| Formula | System | Functional | Remark | Result |
|---|---|---|---|---|
| 1,3-dimethylimidazol-2-ylidene adsorbed on amorphous SiO2 with 4.1 Si-CH3 per nm² | coverage 0.69 per nm², intact | HSE06-D3//r²SCAN+rVV10 | not checked against measurements; one small patch, and a learned potential made the glass | E_ads (negative for stable adsorption) -1.07 eV |
| rutile TiO₂ codoped with 1 Zn_Ti and 2 F_O per 8 f.u. | most stable ordering identified (C2/m), optimized at zero stress | GGA-PBEsol | not checked against measurements | lowest optical phonon frequency at q = 0 (24-atom cell, no non-analytic correction) 45 cm^-1; max. optical phonon freq. at Γ (24-atom cell, no NAC) 791 cm^-1 |